crystal; symmetry; system; method; remark; surface energy γ [J/m^2]
Zr6NiBi2(21-30) surface; P-62m, No. 189; spin-unpolarized; DFT-r2SCAN; -; 1.47
PbTe2(001) surface; I4/mcm, No. 140; -; r2SCAN+rVV10; -; 0.40
BaSrInSbO6(110) surface; F-43m, No. 216; -; DFT-r2SCAN; -; 1.52
GdZrB4(10-13) surface; P6/mmm, No. 191; -; DFT-r2SCAN; -; 2.50
CaPbTe2; P4/mmm; (100) surface; DFT-r2SCAN; -; 0.41
PrHfSbO6(11-22) surface; P312, No. 149; -; DFT-r2SCAN; -; 1.17
IrSi(210) surface; P213, No. 198; -; DFT-r2SCAN; -; 1.62
PrFeGe3(101) surface; I4mm, No. 107; -; DFT-r2SCAN; -; 1.14
Co7Ni2(310) surface; Cmcm, No. 63; -; DFT-r2SCAN; -; 2.42
MgZnSn2As4(110) surface; I-4, No. 82; -; r2SCAN+rVV10; -; 0.78
IrTaO4(100) surface; I41md, No. 109; -; DFT-r2SCAN; -; 1.33
SrC4O4(100) surface; I4/mcm, No. 140; -; r2SCAN+rVV10; -; 0.46
ZrTiCo(111) surface; Pnma, No. 62; spin-unpolarized; DFT-r2SCAN; -; 2.19
GeW2O8(011) surface; P2/c, No. 13; -; DFT-r2SCAN; -; 0.33
K4ZnW3O12(001) surface; P-1, No. 2; -; DFT-r2SCAN; -; 0.26
GaAlI4(100) surface; Pnna, No. 52; -; DFT-r2SCAN; -; 0.05
SbTe2(01-13) surface; P-3m1, No. 164; -; r2SCAN+rVV10; -; 0.25
Sc5Al2O2; Imma; (010) surface; DFT-r2SCAN; -; 1.02
ThMg(100) surface; Pm-3m, No. 221; -; DFT-r2SCAN; -; 1.17
YWN2; Pnma; (101) surface; DFT-r2SCAN; -; 2.07
Zr2Fe3Ge(20-23) surface; P63/mmc, No. 194; -; DFT-r2SCAN; -; 2.27
HfSb(100) surface; P213, No. 198; -; DFT-r2SCAN; -; 1.10
BaSn2; P-3m1; (11-22) surface; DFT-r2SCAN; -; 0.51
Ba3Bi5O12(100) surface; Ia-3d, No. 230; -; DFT-r2SCAN; -; 0.32
A15 Zr3Au(110) surface; -; -; DFT-r2SCAN; -; 1.98
In3AlBi4(311) surface; P-43m, No. 215; -; r2SCAN+rVV10; -; 0.46
GaPSe2S2(20-1) surface; C2, No. 5; -; r2SCAN+rVV10; -; 0.52
TiFeCoAl; F-43m; (100) surface, no spin; DFT-r2SCAN; may be polar; 3.42
Mn3Si(211) surface; Pm-3n, No. 223; -; DFT-r2SCAN; -; 1.32
InGa2N3(110) surface; Cmc21, No. 36; -; DFT-r2SCAN; -; 1.78
LiRhTiO4(110) surface; Imma, No. 74; -; DFT-r2SCAN; may be polar; 1.31
La2ZnO4(210) surface; Pnma, No. 62; -; DFT-r2SCAN; -; 0.67